SiBr<sub>2</sub>Cl<sub>2</sub>(ads) → SiBrCl<sub>2</sub>(ads) + Br(ads) on hexagonal MoSi<sub>2</sub>(10-11) (Si termination) by rev-vdW-DF2 (remark: this method missed its lab check; the surface itself rearranges) -> intrinsic activation energy of the surface step, from the adsorbed reactant 0.60 eV, transition-state energy relative to the gas-phase reactant 0.10 eV
amorphous InGaZnO<sub>4</sub> generated with a cooling rate of 3 K/ps, O atom (bonded to 2 In and 2 Ga; to 1 In, 2 Ga and 1 Zn without the defect; 2.46 Å from the defect) at interstitial H (charge -1; as H on metal; nearest metals Zn at 1.7 Å, Ga at 1.8 Å, Ga at 3.0 Å, Zn at 3.3 Å and Ga at 3.3 Å) by LAK on r²SCAN geometries (remark: such values missed their lab check; a learned potential made the glass; usually not the lowest form at this charge; includes a lasting rearrangement of the glass; the sign means little, as η is near 1) -> C_Q(¹⁷O) -3.54 MHz
α-quartz SiO2(0001) with 9.7 F per nm², etch step (*O)2SiF2 + ClF3(g) → (*O)SiF3 + *OClF2 (ClF3 breaking the Si-O back bond), A = 1.44 nm² per surface cell by ωB97M-V//r²SCAN+rVV10 (remark: not checked against measurements; other bonds change too) -> reaction energy with the separated reactants as the zero of energy 0.54 eV
layer of P adatoms on the (0001) surface of Co, lateral cell area: 0.85 nm² by r²SCAN+rVV10//rev-vdW-DF2 (remark: not checked against measurements) -> average formation energy per adsorbate with respect to PH<sub>3</sub> and H<sub>2</sub> gases, 1.2 adsorbates/nm² -1.22 eV